tetragonal Ga₂AlN₃ (I-4m2), -1.6% uniaxial strain along [110] by LAK → energy difference ΔE with respect to the unstrained lattice 2.061 meV atom⁻¹, uniaxial stress (tension positive) -3.037 GPa
rhombohedral Hf₂Ti₂Ru (R-3m), on the lattice of Ti2Nb2Ru by r2SCAN → lowest q = 0 optical phonon frequency ν_opt (minus sign if imaginary) 119.7 cm^-1